Calculated properties

According to AMSET without the carriers' screening of phonons (r2SCAN's bands fitted to HSE06's, with spin-orbit coupling), Cd4Sb3As in #4 (temperature: 600, bands: hse06, carriers: holes, doping: 19) has a p-type carrier mobility at 600 K computed with AMSET of 119 cm²/(V s), an AMSET hole mobility along the second-best axis at 600 K of 105 cm²/(V s), a relative contribution of polar optical phonons to hole scattering in the pure crystal at 600 K of 97 %, an inverse hole lifetime due to polar phonons in the impurity-free crystal at 600 K of 47.0 per ps, an AMSET-calculated mobility at 600 K for a hole concentration of 10¹⁹ cm⁻³ of 103 cm²/(V s) and a σ (p = 10¹⁹ cm⁻³, 600 K, AMSET) of 166 S/cm.
According to HSE06, TlCaF3 in #161 has a calculated min. direct gap of 5.65 eV.